DFT results

botallackite (dicopper chloride trihydroxide)
functional: r2SCAN+rVV10
vibrational contribution to the free energy at 50 K: 142 meV atom⁻¹
vibrational contribution to the free energy at 100 K: 141 meV atom⁻¹
vibrational contribution to the free energy at 200 K: 132 meV atom⁻¹
vibrational contribution to the free energy at 298 K: 117 meV atom⁻¹
vibrational contribution to the free energy at 600 K: 42 meV atom⁻¹
vibrational contribution to the free energy at 1000 K: -105 meV atom⁻¹

K5AuO2I2 (space group Pbam)
functional: r2SCAN+rVV10
vibrational contribution to the free energy at 50 K: 27 meV atom⁻¹
vibrational contribution to the free energy at 100 K: 21 meV atom⁻¹
vibrational contribution to the free energy at 200 K: -4 meV atom⁻¹
vibrational contribution to the free energy at 298 K: -41 meV atom⁻¹
vibrational contribution to the free energy at 600 K: -194 meV atom⁻¹
vibrational contribution to the free energy at 1000 K: -457 meV atom⁻¹

Hf3NiPd3As4 (space group Pm)
functional: r2SCAN
vibrational contribution to the free energy at 50 K: 27 meV atom⁻¹
vibrational contribution to the free energy at 100 K: 23 meV atom⁻¹
vibrational contribution to the free energy at 200 K: 1 meV atom⁻¹
vibrational contribution to the free energy at 298 K: -31 meV atom⁻¹
vibrational contribution to the free energy at 600 K: -174 meV atom⁻¹
vibrational contribution to the free energy at 1000 K: -423 meV atom⁻¹

potassium yttrium double tungstate (KYW2O8) (space group C2/c)
functional: r2SCAN
vibrational contribution to the free energy at 50 K: 68 meV atom⁻¹
vibrational contribution to the free energy at 100 K: 67 meV atom⁻¹
vibrational contribution to the free energy at 200 K: 56 meV atom⁻¹
vibrational contribution to the free energy at 298 K: 38 meV atom⁻¹
vibrational contribution to the free energy at 600 K: -52 meV atom⁻¹
vibrational contribution to the free energy at 1000 K: -226 meV atom⁻¹